Simulation summary

- rock-salt CdO, +1.6% biaxial strain in the (001) plane: rev-vdW-DF2 DOS near EF (about ±0.2 eV) 0.200 states/eV per atom, average band velocity magnitude at EF 2.218 10⁵ m/s, energy difference ΔE with respect to the unstrained lattice 3.748 meV per atom, average of the two in-plane principal stresses (tension taken as positive) 2.840 GPa
- orthorhombic N4NbTi3 (Pmmm), on the lattice of HfTi3N4: PBEsol DOS near EF (about ±0.2 eV) 0.414 states/eV per atom
- ZrTiCuIn (P4mm): HSE06 DOS near EF (about ±0.2 eV) 0.586 states/eV per atom
- tetragonal ordered In0.5Ga1.5PBi (P-4m2): r2SCAN DOS near EF (about ±0.2 eV) 0.094 states/eV per atom
- orthorhombic AlIrMoW (Pmmm): rev-vdW-DF2 DOS near EF (about ±0.2 eV) 0.479 states/eV per atom
- cubic Mo2TiV (F-43m): OFR2 DOS near EF (about ±0.2 eV) 1.316 states/eV per atom, average band velocity magnitude at EF 4.280 10⁵ m/s
- cubic Cu3PSe4 (P-43m), +1% biaxial strain in the (001) plane, other dimensions held: SCAN DOS near EF (about ±0.2 eV) 0.329 states/eV per atom
- NbAuAl2 (P4/mmm): PBEsol DOS near EF (about ±0.2 eV) 0.369 states/eV per atom, average band velocity magnitude at EF 4.984 10⁵ m/s, G_VRH 42.41 GPa, E_Hill 116.3 GPa, elastic constant C11 251.3 GPa, elastic constant C12 82.02 GPa
- monoclinic CuRhTe4 (P2/m), +1.6% uniaxial strain along [100]: rev-vdW-DF2 DOS near EF (about ±0.2 eV) 0.299 states/eV per atom
- Ta3W (Cmcm), on the lattice of V3W: LDA DOS near EF (about ±0.2 eV) 0.811 states/eV per atom
- rhombohedral CInZr2 (R3m): PBEsol DOS near EF (about ±0.2 eV) 0.297 states/eV per atom, average band velocity magnitude at EF 5.225 10⁵ m/s
- MnP-type GeNi, +3% uniaxial strain along [010]: r2SCAN DOS near EF (about ±0.2 eV) 0.302 states/eV per atom, uniaxial stress (+ tensile, − compressive) 3.650 GPa
- cubic F6LuW (Fm-3m): HSE06 DOS near EF (about ±0.2 eV) 1.588 states/eV per atom
- tetragonal CuRu3V2 (P4/mmm): r2SCAN DOS near EF (about ±0.2 eV) 0.402 states/eV per atom, free-carrier plasma energy averaged over all directions 4.013 eV, intraband plasma frequency ωp (E ∥ ab) 4.222 eV, intraband plasma energy for polarisation parallel to the c axis 3.559 eV, direction-averaged ρλ 16.54 10⁻¹⁶ Ω m², (ρλ)_ab 14.56 10⁻¹⁶ Ω m²
- hexagonal BaNi3Zn2 (P6/mmm): PBEsol DOS near EF (about ±0.2 eV) 0.429 states/eV per atom, G_VRH 49.30 GPa, E_Hill 127.2 GPa, elastic constant C11 154.4 GPa, elastic constant C12 62.33 GPa, elastic constant C13 71.54 GPa
- tetragonal MgPbV (P4/nmm), at 4 GPa: PBEsol DOS near EF (about ±0.2 eV) 0.601 states/eV per atom
- tetragonal Ag2Cu (I4/mmm): PBEsol+SOC DOS near EF (about ±0.2 eV) 0.287 states/eV per atom, average band velocity magnitude at EF 10.43 10⁵ m/s
- C15 Ni2Sc: r²SCAN+rVV10 DOS near EF (about ±0.2 eV) 0.681 states/eV per atom
- cubic AlRh2Zn (Fm-3m), +1% uniaxial strain along [001]: SOGGA11 DOS near EF (about ±0.2 eV) 0.296 states/eV per atom, average band velocity magnitude at EF 7.415 10⁵ m/s, energy difference ΔE with respect to the unstrained lattice 0.694 meV per atom, uniaxial stress (+ tensile, − compressive) 1.873 GPa
- Heusler HfRu2Sn (Fm-3m): LDA DOS near EF (about ±0.2 eV) 0.111 states/eV per atom
- tetragonal ordered Hf0.5Zr0.5RuSb (P-4m2), +1.2% uniaxial strain along [110]: LAK DOS near EF (about ±0.2 eV) 1.281 states/eV per atom, energy difference ΔE with respect to the unstrained lattice 1.370 meV per atom, uniaxial stress (+ tensile, − compressive) 1.724 GPa
- ZrSnTe4 (P2/m): r²SCAN+D3(BJ) (remark: doubtful) DOS near EF (about ±0.2 eV) 0.339 states/eV per atom
- cubic NbNiSn (F-43m), at 4.5 GPa: r²SCAN+rVV10 DOS near EF (about ±0.2 eV) 1.087 states/eV per atom, average band velocity magnitude at EF 2.510 10⁵ m/s
- Sc3PTe2 (I4/mmm), on the lattice of In3PTe2: PBEsol DOS near EF (about ±0.2 eV) 0.551 states/eV per atom